crystal & symmetry & case & theory & remark & result \\
\hline
an extra Na atom in amorphous TiSi & - & relaxed from the largest voids, mean over sites & PBEsol on r2SCAN geometries & not checked against measurements; a learned potential made the glass & E_sol vs. bulk Na 2.01 eV \\
gaseous NbEtF4 & - & name: ethyltetrafluoroniobium & ωB97M-V//ωB97X-D3(BJ) & not checked against measurements & vertical ionization energy 10.75 eV; adiabatic ionisation potential (AIP) 9.34 eV; vertical electron affinity (VEA) 0.98 eV; adiabatic electron affinity EA_ad 1.71 eV; vertical photodetachment energy of the anion 2.22 eV \\
AlSb & F-43m & interstitial O, charge -2, no free-carrier scattering, 1e20 defects/cm³ & r2SCAN + T-matrix and Boltzmann transport & this method missed its lab check on dopants that give free carriers; the defect's scattering is probably a little low & mode-averaged phonon-defect scattering rate at 0.5 THz with only the interatomic force constants (IFCs) perturbed 0.20 ns⁻¹; mode-averaged phonon-defect scattering rate at 1 THz with only the interatomic force constants (IFCs) perturbed 3.8 ns⁻¹; mode-averaged phonon-defect scattering rate at 1.5 THz with only the interatomic force constants (IFCs) perturbed 35 ns⁻¹; mode-averaged phonon-defect scattering rate at 2 THz with only the interatomic force constants (IFCs) perturbed 92 ns⁻¹; mode-averaged phonon-defect scattering rate at 3 THz with only the interatomic force constants (IFCs) perturbed 120 ns⁻¹ \\
initially bare a-InGaZnO4 after replacement of 6.0 O/nm² with Cl (2 Cl per O replaced) & - & removal of one surface atom as GaCl3(g), 1.16 nm² surface cell & rev-vdW-DF2//r2SCAN+rVV10 & not checked against measurements; a rebuilt layer, which a real surface needn't reach; an upper bound; one patch of a glass that a learned potential made & energy cost of removal at the easiest site found, with any ligands abstracted from the surface 0.47 eV \\